bixbyite Sc2O3, N–vacancy complex (N_O–V_Sc), charge +2, on the Sc site with 6 O at 2.08 to 2.16 Å, atom: Sc with 5 O at 2.01 to 2.11 Å, 2.3 Å from the defect by PBEsol ΔSCF on r²SCAN geometries (remark: such values missed their lab check, which had only other elements) → ΔE_B(Sc 2p) relative to the same site in the perfect lattice 0.45 eV, Sc 2p core-level binding energy shift relative to the average over Sc sites in the perfect crystal 0.43 eV
4H-SiC in P63mc, Sc on Si's site next to interstitial C, 4H polytype, charge -1, on the Si site with 4 C at 1.88 to 1.89 Å and the C site with 4 Si at 1.89 Å, atom: Sc with 6 C at 2.10 to 2.72 Å, part of the defect by PBEsol ΔSCF on r²SCAN geometries (remark: such values missed their lab check, which had only other elements) → Sc 2p binding energy minus that of scandium substituting for silicon in charge state -1 -0.90 eV